Computed values

compound  case  method  remark  result
O-vacancy defect near the interface of an amorphous ZrO$_2$ film on amorphous Al$_2$O$_3$  5.2 Å into the a-Al$_2$O$_3$ from interface 1  HISS  one site in one model; a nearby site is lower; a lower state of another sort isn't counted; a lower structure may be missing; the same calculation in HSE06 missed its lab check  thermodynamic charge-state transition energy (+2/0) measured from the valence band top of amorphous ZrO$_2$ 3.20 eV
an O vacancy near the interface of amorphous ZrO2 on amorphous SiO2  1.3 Å into the amorphous ZrO2 from interface 2, at a site bonded to 3 Zr  HISS  one site in one model; one charge is only metastable; the glass itself may hold the carrier; the defect moves or rebonds away from this site; a nearby site is lower; a lower state of another sort isn't counted; a lower structure may be missing; the same calculation in HSE06 missed its lab check  thermodynamic charge-state transition energy (+2/+1) measured from the valence band top of amorphous ZrO$_2$ 6.07 eV